{"compound": "ZrCuSn", "space_group": "P6_3mc", "system": "(11-20)-oriented surface, 6.6 Å film", "method": "DFT-r2SCAN", "density of states within about 0.2 eV of the Fermi level [states/eV per atom]": 0.763}
{"compound": "NbVC", "space_group": "C2/m", "system": "(010)-oriented surface, 4.5 Å film", "method": "HISS", "density of states within about 0.2 eV of the Fermi level [states/eV per atom]": 0.388}
{"compound": "AuAg2Sn", "space_group": "I-4m2", "system": "(100)-oriented surface, 4.3 Å film", "method": "MS-PBEl", "remark": "doubtful", "density of states within about 0.2 eV of the Fermi level [states/eV per atom]": 0.326}
{"compound": "RhPd8", "space_group": "I4/mmm", "system": "(110)-oriented surface, 11.6 Å film", "method": "DFT-r2SCAN", "density of states within about 0.2 eV of the Fermi level [states/eV per atom]": 2.084}
{"compound": "TiTaW2", "space_group": "F-43m", "system": "(110)-oriented surface, 11.2 Å film", "method": "r2SCAN+SOC", "density of states within about 0.2 eV of the Fermi level [states/eV per atom]": 1.139}
{"compound": "Ba4CuZn", "space_group": "P4/mmm", "method": "DFT-HSE06", "density of states within about 0.2 eV of the Fermi level [states/eV per atom]": 0.961}
{"compound": "SrNbO3", "space_group": "I4/mcm", "method": "DFT-PBEsol", "density of states within about 0.2 eV of the Fermi level [states/eV per atom]": 0.262}
{"compound": "Sc2Ni6Si", "space_group": "C2/m", "system": "(100)-oriented surface, 8.3 Å film", "method": "r2SCAN+rVV10", "density of states within about 0.2 eV of the Fermi level [states/eV per atom]": 0.644}
{"compound": "Si2Te", "space_group": "Cmcm", "system": "sheet, 3 layers", "method": "rVV10", "density of states within about 0.2 eV of the Fermi level [states/eV per atom]": 0.157}
{"compound": "Ag3SeF2", "space_group": "Immm", "system": "(010) surface, 7.7 Å film", "method": "TM", "density of states within about 0.2 eV of the Fermi level [states/eV per atom]": 0.252}
{"compound": "TaAu5", "space_group": "P-62m", "system": "(10-10)-oriented surface, 4.3 Å film", "method": "DFT-r2SCAN", "density of states within about 0.2 eV of the Fermi level [states/eV per atom]": 1.039}
{"compound": "Ba3Al2Sn2", "space_group": "Immm", "method": "OFR2", "density of states within about 0.2 eV of the Fermi level [states/eV per atom]": 0.355}
{"compound": "La3Cu", "space_group": "Imm2", "system": "(100)-oriented surface, 5.4 Å film", "method": "BEEF-vdW", "remark": "doubtful", "density of states within about 0.2 eV of the Fermi level [states/eV per atom]": 1.749}
{"compound": "Zr2WSi2", "space_group": "P4/mbm", "system": "(100) surface, 10.0 Å film", "method": "DFT-HSE06", "density of states within about 0.2 eV of the Fermi level [states/eV per atom]": 0.641}
{"compound": "BaAuSn", "space_group": "P-6m2", "system": "(11-20)-oriented surface, 4.9 Å film", "method": "WC", "remark": "doubtful", "density of states within about 0.2 eV of the Fermi level [states/eV per atom]": 0.470}
{"compound": "PdAuSnBi", "space_group": "P3m1", "system": "(11-20)-oriented surface, 6.4 Å film", "method": "DFT-PBEsol", "remark": "doubtful", "density of states within about 0.2 eV of the Fermi level [states/eV per atom]": 0.698}